DFT results

With HSE06, we obtain for P on N's site in β-Si3N4 in P63/m (charge -1, spin 1/2, on the N site with 3 Si at a mean 1.74 Å, about C1 symmetry, nucleus: N with 3 Si at 1.70 to 1.75 Å, 1.75 Å from the atom with the most spin) (remark: this charge is never the stable one; the sign means little, as η is near 1) a quadrupole coupling eQVzz/h of ¹⁴N of -1.41 MHz and a field-gradient asymmetry η of 0.90.